Calculated properties

[r2SCAN+U] BaFeH2P3O11 (P1): hole effective mass at 10° from [10−1] = 4.3 m₀, hole effective mass at 11° from [111] = 12 m₀, hole effective mass at 8° from [1−11] = 29 m₀
[r²SCAN] CaLiGe (#62): bulk modulus K = 40 GPa
[r2SCAN+U+rVV10] VCs2I6 (#166): largest magnetic moment from the spin density integrated over an atomic sphere = 1.97 μB
[r²SCAN] La2Mg15Al2 (R-3m): bandwidth of hyperbolic dispersion = 0.00 eV, mean imaginary dielectric constant ε₂ due to interband transitions at wavelengths of 800 to 2500 nm = 63
[r²SCAN] Nb5B6 (#65) (remark: metallic, and in good metals electrons carry most of the heat): electronic heat conductivity λe at 300 K by the Wiedemann–Franz–Lorenz law = 59 W m⁻¹ K⁻¹, ratio of bulk to shear moduli (K/G) = 1.31, P-wave velocity VP = 8.74 km s⁻¹, sound velocity vT (shear mode) = 5.37 km s⁻¹, Debye velocity = 5.93 km s⁻¹, Debye temperature TD = 798 K, minimum lattice thermal conductivity κ_min = 2.2 W m⁻¹ K⁻¹
[r2SCAN+U] Cs2PuTa3O12 (R-3m): Cs 5p PDOS per atom integrated over occupied states = 6.0, centroid of the occupied Cs 5p PDOS (E_VBM = 0) = -6.36 eV, Pu 6d PDOS per atom integrated over occupied states = 1.6, centroid of the occupied Pu 6d PDOS (E_VBM = 0) = -3.78 eV, Pu 5f PDOS per atom integrated over occupied states = 4.7, centroid of the occupied Pu 5f PDOS (E_VBM = 0) = -2.32 eV
[r²SCAN] Ta4MnS8 (#194): DOS at the Fermi level = 0.36 per eV per atom
[r²SCAN] MnNiSe3 (#148): E_f = -0.49 eV per atom